Computed values

Task: estimate the RPBE//r²SCAN+rVV10 result for the reaction Zr* + 4 F* + 3 HI(g) → Zr vacancy + ZrFI3(g) + 3 HF(g) at a top Zr atom (originally bonded to 6 F) on ZrF4 (amorphous) (1.39 nm² cell) (remark: r2SCAN+rVV10 missed its lab check on which materials etch; one site of one small amorphous model).
Answer: ΔE_rxn per atom removed (overall reaction) 2.40 eV

Task: estimate the r²SCAN+rVV10 result for the etch reaction ZrF4(s) + 3 HNMe2(g) → ZrF(NMe2)3(g) + 3 HF(g) of periodic bulk crystal of ZrF4 [C2/c].
Answer: ΔE_rxn per atom removed (overall reaction) 6.14 eV